Calculated properties

Ta8Hg [I4/mmm] was studied in r2SCAN+SOC, where its electronic DOS in a window of about ±0.2 eV centered on the Fermi energy equals 0.754 states/eV per atom.
Mg6In2C [P4/mmm] was studied in PBEsol+SOC (remark: doubtful: the average over energy may be far from the value at the Fermi level itself, and can even change the other way), where its electronic DOS in a window of about ±0.2 eV centered on the Fermi energy equals 0.366 states/eV per atom.
Within HSE12s, YNiZn4 [P-6m2] is found to have an electronic DOS in a window of about ±0.2 eV centered on the Fermi energy of 0.388 states/eV per atom.
WC-type ruthenium monoboride was studied in rev-vdW-DF2, where its electronic DOS in a window of about ±0.2 eV centered on the Fermi energy equals 0.282 states/eV per atom and its average Fermi velocity equals 6.518 10⁵ m/s.
L12 Pt3Ag was studied in optB86b-vdW, where its electronic DOS in a window of about ±0.2 eV centered on the Fermi energy equals 0.916 states/eV per atom.
CaScSb [P4/nmm] was studied in optB88-vdW, where its electronic DOS in a window of about ±0.2 eV centered on the Fermi energy equals 1.073 states/eV per atom.
Within BEEF-vdW, inverse Heusler Fe2CoGe is found to have an electronic DOS in a window of about ±0.2 eV centered on the Fermi energy of 0.577 states/eV per atom, an average Fermi velocity of 3.441 10⁵ m/s, a DOS spin polarization near EF of 1.12 %, a GH of 78.24 GPa, a VRH-averaged elastic modulus E of 205.7 GPa and an elastic stiffness c11 of 237.4 GPa.
Zr5W [C2/m] was studied in r²SCAN, where its electronic DOS in a window of about ±0.2 eV centered on the Fermi energy equals 1.249 states/eV per atom.
Within GGA-PBEsol, MgY3N [Pm-3m] ((001) biaxial strain, ε∥ = +3%, ε⊥ = 0) (remark: doubtful: the average over energy may be far from the value at the Fermi level itself, and can even change the other way) is found to have an electronic DOS in a window of about ±0.2 eV centered on the Fermi energy of 1.076 states/eV per atom.
Within HSE06, SrHfCu4Al2 [P-6m2] (at the lattice parameters of CaHfCu4Al2) is found to have an electronic DOS in a window of about ±0.2 eV centered on the Fermi energy of 0.368 states/eV per atom.
ordered Zr2Ge0.5Si0.5 [I422] was studied in LDA (VWN), where its electronic DOS in a window of about ±0.2 eV centered on the Fermi energy equals 0.516 states/eV per atom.
FrPdSe2 [Cmcm] was studied in r2SCAN+D3(BJ) (remark: doubtful: it relaxed to a cell whose proportions differ from the given one's by over 8%), where its electronic DOS in a window of about ±0.2 eV centered on the Fermi energy equals 0.853 states/eV per atom.
Within LDA, Au4Al3 [I4/mmm] is found to have an electronic DOS in a window of about ±0.2 eV centered on the Fermi energy of 0.168 states/eV per atom.
Within HSE06, Sc2PSe [P4/mmm] (at the lattice parameters of Sc2AsSe) is found to have an electronic DOS in a window of about ±0.2 eV centered on the Fermi energy of 0.311 states/eV per atom and an average Fermi velocity of 7.613 10⁵ m/s.
Within LDA (VWN), Ca2AgIn [P4/mmm] is found to have an electronic DOS in a window of about ±0.2 eV centered on the Fermi energy of 0.659 states/eV per atom.
Within r2SCAN-L, Rh2CuAl3 [Cmmm] is found to have an electronic DOS in a window of about ±0.2 eV centered on the Fermi energy of 0.426 states/eV per atom.
Within r2SCAN+SOC, LaRu [Pm-3m] (at the lattice parameters of YRu) is found to have an electronic DOS in a window of about ±0.2 eV centered on the Fermi energy of 0.658 states/eV per atom, an average Fermi velocity of 6.269 10⁵ m/s, a direction-averaged ωp of 6.208 eV and an orientation-averaged ρλ product of 8.645 10⁻¹⁶ Ω m².
Within r²SCAN, Au2Cu3AgIn2 [C222] (remark: doubtful) is found to have an electronic DOS in a window of about ±0.2 eV centered on the Fermi energy of 0.307 states/eV per atom.
HfW5Ga2 [P-4m2] was studied in SOGGA (remark: doubtful), where its electronic DOS in a window of about ±0.2 eV centered on the Fermi energy equals 0.418 states/eV per atom.
Within HSE06, Ti6Ga2C [P-62m] is found to have an electronic DOS in a window of about ±0.2 eV centered on the Fermi energy of 0.407 states/eV per atom.
Within r²SCAN, A15 Ti3Ir ((001) biaxial strain, ε∥ = +3.6%, ε⊥ = 0) is found to have an electronic DOS in a window of about ±0.2 eV centered on the Fermi energy of 1.298 states/eV per atom, a strain energy of 40.98 meV per atom and a half-trace of the in-plane stress tensor (compression negative) of 10.85 GPa.
Within GGA-PBEsol, ScLaPt2Al2 [P-3m1] (under 12 GPa) is found to have an electronic DOS in a window of about ±0.2 eV centered on the Fermi energy of 0.508 states/eV per atom.
Sr2Al3Ge [R-3m] was studied in r²SCAN, where its electronic DOS in a window of about ±0.2 eV centered on the Fermi energy equals 0.398 states/eV per atom, its direction-averaged ωp equals 4.431 eV, its ħω_p,ab equals 4.620 eV, its Drude ħω_p (c-axis component) equals 4.025 eV, its orientation-averaged ρλ product equals 17.77 10⁻¹⁶ Ω m² and its resistivity–mean free path product in the basal plane equals 16.72 10⁻¹⁶ Ω m².
Within rev-vdW-DF2, Ti2RhPtAl2 [P-6m2] is found to have an electronic DOS in a window of about ±0.2 eV centered on the Fermi energy of 0.578 states/eV per atom.